compound, space group, functional, energy of formation [eV per atom], expt.
CaCu5-type LaNi5, P6/mmm, PET-OMat-S (machine-learned potential), -0.3, "formation enthalpy -0.2726 eV/atom (298 K, direct reaction calorimetry)"